Calculated properties

compound & space group & system & method & remark & result \\
\hline
zircon (ZrSiO₄) & - & Y replacing Zr complexed with an O vacancy defect (Y_Zr–Vac_O), defect charge of -1 & r2SCAN & such values missed their lab check & initial-state O 1s binding-energy shift from the perfect crystal (one atom 2.2 Å from the defect's centre) -0.38 eV; initial-state O 1s binding-energy shift from the perfect crystal (mean over 2 atoms 2.4 Å from the defect's centre) -0.52 eV; initial-state O 1s binding-energy shift from the perfect crystal (mean over 2 atoms 2.5 Å from the defect's centre) -0.66 eV; initial-state O 1s binding-energy shift from the perfect crystal (one atom 3.2 Å from the defect's centre, the lower in value of 2 sorts there) -0.66 eV; initial-state O 1s binding-energy shift from the perfect crystal (one atom 3.2 Å from the defect's centre, the higher in value of 2 sorts there) -0.59 eV; initial-state O 1s binding-energy shift from the perfect crystal (mean over 2 atoms 3.3 Å from the defect's centre) -0.15 eV \\
HfZrO4 & Pc & Ti on Hf's site next to Y on Hf's site, polar orthorhombic phase, Hf and Zr in alternate (001) planes, charge -1 & r2SCAN & such values missed their lab check & initial-state O 1s binding-energy shift from the perfect crystal (mean over 2 atoms 3.0 Å from the defect's centre) -0.32 eV; initial-state O 1s binding-energy shift from the perfect crystal (one atom 3.2 Å from the defect's centre) -0.05 eV; initial-state O 1s binding-energy shift from the perfect crystal (one atom 3.7 Å from the defect's centre) -0.06 eV; initial-state O 1s binding-energy shift from the perfect crystal (one atom 3.8 Å from the defect's centre) -0.08 eV; initial-state O 1s binding-energy shift from the perfect crystal (one atom 3.9 Å from the defect's centre, the lower in value of 2 sorts there) -0.36 eV; initial-state O 1s binding-energy shift from the perfect crystal (one atom 3.9 Å from the defect's centre, the higher in value of 2 sorts there) -0.17 eV \\
C-type yttrium oxide & - & Ge replacing Y complexed with Zr replacing Y (Ge_Y–Zr_Y), q = -2, sites: Y (6 O at 2.25–2.33 Å) and Y (6 O at 2.28 Å) & r2SCAN & such values missed their lab check & initial-state O 1s binding-energy shift from the perfect crystal (one atom 3.9 Å from the defect's centre) -1.29 eV; initial-state O 1s binding-energy shift from the perfect crystal (one atom 4.0 Å from the defect's centre) -0.22 eV; initial-state O 1s binding-energy shift from the perfect crystal (one atom 4.7 Å from the defect's centre) -0.62 eV \\
bixbyite indium oxide & - & Al replacing In complexed with Zn replacing In (Al_In–Zn_In), net charge -1, on 6-fold In (In–O distance 2.18 Å) and 6-fold In (In–O distances 2.13 to 2.23 Å) sites & r2SCAN & such values missed their lab check & initial-state O 1s binding-energy shift from the perfect crystal (one atom 1.3 Å from the defect's centre) -0.92 eV; initial-state O 1s binding-energy shift from the perfect crystal (one atom 1.4 Å from the defect's centre) -1.00 eV; initial-state O 1s binding-energy shift from the perfect crystal (one atom 2.5 Å from the defect's centre) -0.58 eV; initial-state O 1s binding-energy shift from the perfect crystal (mean over 2 atoms 2.7 Å from the defect's centre) -0.54 eV; initial-state O 1s binding-energy shift from the perfect crystal (one atom 2.8 Å from the defect's centre) -0.55 eV; initial-state O 1s binding-energy shift from the perfect crystal (one atom 3.1 Å from the defect's centre) -0.59 eV \\
monoclinic zirconia & - & Al replacing Zr complexed with Y replacing Zr (Al_Zr–Y_Zr), defect charge of -2 & r2SCAN & such values missed their lab check & initial-state O 1s binding-energy shift from the perfect crystal (one atom 0.8 Å from the defect's centre) -1.04 eV; initial-state O 1s binding-energy shift from the perfect crystal (one atom 2.2 Å from the defect's centre) -0.48 eV; initial-state O 1s binding-energy shift from the perfect crystal (one atom 2.4 Å from the defect's centre) -0.56 eV; initial-state O 1s binding-energy shift from the perfect crystal (one atom 2.5 Å from the defect's centre) -0.49 eV; initial-state O 1s binding-energy shift from the perfect crystal (one atom 3.0 Å from the defect's centre) -0.37 eV; initial-state O 1s binding-energy shift from the perfect crystal (mean over 2 atoms 3.1 Å from the defect's centre, the lower in value of 2 sorts there) -0.64 eV \\
monoclinic hafnium oxide & P2₁/c & Sn replacing Hf complexed with Zr replacing Hf (Sn_Hf–Zr_Hf), defect charge of 0 & r2SCAN & such values missed their lab check & initial-state O 1s binding-energy shift from the perfect crystal (one atom 0.7 Å from the defect's centre) 0.14 eV; initial-state O 1s binding-energy shift from the perfect crystal (one atom 2.3 Å from the defect's centre) 0.02 eV; initial-state O 1s binding-energy shift from the perfect crystal (one atom 2.4 Å from the defect's centre, the lower in value of 2 sorts there) 0.03 eV; initial-state O 1s binding-energy shift from the perfect crystal (one atom 2.4 Å from the defect's centre, the higher in value of 2 sorts there) 0.12 eV; initial-state O 1s binding-energy shift from the perfect crystal (mean over 2 atoms 2.9 Å from the defect's centre) 0.01 eV; initial-state O 1s binding-energy shift from the perfect crystal (one atom 3.0 Å from the defect's centre, the lower in value of 2 sorts there) -0.22 eV \\
hexagonal lanthanum oxide & P-3m1 & Ge replacing La complexed with Zr replacing La (Ge_La–Zr_La), defect charge of +2 & r2SCAN & such values missed their lab check & initial-state O 1s binding-energy shift from the perfect crystal (one atom 0.9 Å from the defect's centre) 1.11 eV; initial-state O 1s binding-energy shift from the perfect crystal (one atom 2.2 Å from the defect's centre) 0.96 eV; initial-state O 1s binding-energy shift from the perfect crystal (mean over 2 atoms 2.6 Å from the defect's centre) 0.43 eV; initial-state O 1s binding-energy shift from the perfect crystal (mean over 2 atoms 3.0 Å from the defect's centre, the lower in value of 2 sorts there) 0.49 eV; initial-state O 1s binding-energy shift from the perfect crystal (mean over 2 atoms 3.0 Å from the defect's centre, the higher in value of 2 sorts there) 1.14 eV; initial-state O 1s binding-energy shift from the perfect crystal (one atom 3.8 Å from the defect's centre) 0.74 eV \\
alpha-quartz germanium dioxide & P3₁21 & Hf replacing Ge complexed with a Ge vacancy defect (Hf_Ge–Vac_Ge), defect charge of 0 & r2SCAN & such values missed their lab check & initial-state O 1s binding-energy shift from the perfect crystal (one atom 3.4 Å from the defect's centre, the 3rd highest in value of 3 sorts there) -0.32 eV; initial-state O 1s binding-energy shift from the perfect crystal (one atom 3.4 Å from the defect's centre, the 2nd highest in value of 3 sorts there) 1.58 eV; initial-state O 1s binding-energy shift from the perfect crystal (one atom 3.4 Å from the defect's centre, the highest in value of 3 sorts there) 1.96 eV; initial-state O 1s binding-energy shift from the perfect crystal (one atom 3.5 Å from the defect's centre) -0.16 eV; initial-state O 1s binding-energy shift from the perfect crystal (one atom 3.6 Å from the defect's centre) -0.26 eV; initial-state Ge 2p binding-energy shift from the perfect crystal (one atom 3.7 Å from the defect's centre) 0.40 eV \\
α-Al2O3 & R-3c & Ca on Al's site next to a vacancy of O, charge -1 & r2SCAN & such values missed their lab check & initial-state O 1s binding-energy shift from the perfect crystal (one atom 2.4 Å from the defect's centre) -0.92 eV; initial-state O 1s binding-energy shift from the perfect crystal (mean over 2 atoms 2.5 Å from the defect's centre, the lower in value of 2 sorts there) -1.18 eV; initial-state O 1s binding-energy shift from the perfect crystal (one atom 2.5 Å from the defect's centre, the higher in value of 2 sorts there) -0.99 eV; initial-state O 1s binding-energy shift from the perfect crystal (mean over 2 atoms 2.7 Å from the defect's centre) -0.18 eV; initial-state O 1s binding-energy shift from the perfect crystal (one atom 2.8 Å from the defect's centre) -0.26 eV; initial-state O 1s binding-energy shift from the perfect crystal (one atom 2.9 Å from the defect's centre) -0.35 eV \\
bixbyite scandium oxide & - & Mg replacing Sc complexed with Mg replacing Sc (Mg_Sc–Mg_Sc), q = 0, sites: Sc (6 O at 2.08–2.16 Å) and Sc (6 O at 2.12 Å) & r2SCAN & such values missed their lab check & initial-state O 1s binding-energy shift from the perfect crystal (one atom 1.0 Å from the defect's centre) 2.13 eV; initial-state O 1s binding-energy shift from the perfect crystal (one atom 1.9 Å from the defect's centre) 2.31 eV; initial-state O 1s binding-energy shift from the perfect crystal (mean over 2 atoms 2.5 Å from the defect's centre) -0.40 eV; initial-state O 1s binding-energy shift from the perfect crystal (one atom 2.8 Å from the defect's centre, the lower in value of 2 sorts there) -0.19 eV; initial-state O 1s binding-energy shift from the perfect crystal (one atom 2.8 Å from the defect's centre, the higher in value of 2 sorts there) -0.13 eV; initial-state O 1s binding-energy shift from the perfect crystal (one atom 2.9 Å from the defect's centre) -0.34 eV \\
hafnium silicate & I4₁/amd & Y replacing Hf complexed with an O vacancy defect (Y_Hf–Vac_O), defect charge of -1 & r2SCAN & such values missed their lab check & initial-state O 1s binding-energy shift from the perfect crystal (one atom 2.2 Å from the defect's centre) -0.38 eV; initial-state Si 2p binding-energy shift from the perfect crystal (one atom 2.3 Å from the defect's centre) -0.97 eV; initial-state O 1s binding-energy shift from the perfect crystal (mean over 2 atoms 2.4 Å from the defect's centre) -0.55 eV; initial-state O 1s binding-energy shift from the perfect crystal (mean over 2 atoms 2.5 Å from the defect's centre) -0.70 eV; initial-state Si 2p binding-energy shift from the perfect crystal (one atom 3.0 Å from the defect's centre) -0.44 eV; initial-state O 1s binding-energy shift from the perfect crystal (one atom 3.2 Å from the defect's centre, the lower in value of 2 sorts there) -0.71 eV \\